First-principles data

Q: What does AM05 give for FeTiB2 (No. 31) (remark: not the ground state)?
A: The magnetic moment is 0.3 Bohr magnetons per atom.

Q: What does revPBE give for Co6FeMnSi8 (No. 146)?
A: The magnetic moment is 0.2 Bohr magnetons per atom.

Q: What does HSEsol give for a sheet of CrBr3 (R-3) (1 layer)?
A: The magnetic moment is 0.8 Bohr magnetons per atom.

Task: estimate the PBEsol result for a slab model of the (110) surface of AlCo (t ≈ 10 Å, outermost Al atoms replaced with Pt).
Answer: magnetic moment 0.5 Bohr magnetons per atom

Task: estimate the PBEsol result for Ni2Fe6As3P (No. 6).
Answer: magnetic moment 0.7 Bohr magnetons per atom

Q: What does r2SCAN give for a (001) slab of FeCo (No. 67) (7.9 Å thick film)?
A: The magnetic moment is 2.4 Bohr magnetons per atom.

Q: What does AM05 give for Ga2FeMoGe2 (No. 115)?
A: The magnetic moment is 0.4 Bohr magnetons per atom.

Task: estimate the PBE result for a (110) slab of CsCl-type CoSi (9.8 Å thick film) (remark: doubtful).
Answer: magnetic moment 0.2 Bohr magnetons per atom

Task: estimate the r2SCAN+rVV10 result for a sheet of H2FeO2 (P-3m1) (1 layer).
Answer: magnetic moment 0.8 Bohr magnetons per atom

Q: What does LDA give for a (001) slab of fcc Co (3.5 Å thick film)?
A: The magnetic moment is 1.7 Bohr magnetons per atom.

Q: What does PBE give for a (110) slab of CsCl-type AlFe (10.2 Å thick film)?
A: The magnetic moment is 0.6 Bohr magnetons per atom.

Task: estimate the optB86b-vdW result for CoPtFeMn (No. 99).
Answer: magnetic moment 2.1 Bohr magnetons per atom